Formula; Symmetry; Case; Theory; Remark; Result
simple cubic Sn; -; at 4 GPa; optB86b-vdW; -; "density of states within about 0.2 eV of the Fermi energy 0.537 states/eV per atom; avg. Fermi velocity v_F 13.45 10⁵ m/s"
Pb₃ZrTi₂O₉; P4/mmm, #123; -; DFT (r2SCAN); doubtful; orientationally averaged effective hole mass (harmonic average) 0.458 m_e
CuCrNI; R3m; -; rev-vdW-DF2; not the ground state; enthalpy of formation 0.06 eV atom⁻¹
NaYF₄; R-3m, #166; -; DFT-PBEsol; -; "lowest optical phonon frequency at Γ (imaginary shown as negative) 102.3 1/cm; average high-frequency dielectric constant 2.226; orientationally averaged refractive index in the long-wavelength limit 1.492; optical anisotropy Δn (n_e − n_o) 0.007"
VNCl; Cmmm, #65; at 4 GPa; PET-OMat-S (machine-learned potential); -; average volume per atom 13.3 Å^3/atom
RuNiGaAl; P4mm, #99; -; DFT-PBEsol; -; "density of states within about 0.2 eV of the Fermi energy 0.349 states/eV per atom; avg. Fermi velocity v_F 5.286 10⁵ m/s"
Ag2CuAl; P3m1; +1.6% uniaxial strain along [11-20], other dimensions held; PBE+D3; doubtful; avg. Fermi velocity v_F 9.241 10⁵ m/s
ordered Sn₀.₂₅Ge₀.₇₅S; Pm, #6; -; DFT (LDA); -; enthalpy of formation -0.42 eV atom⁻¹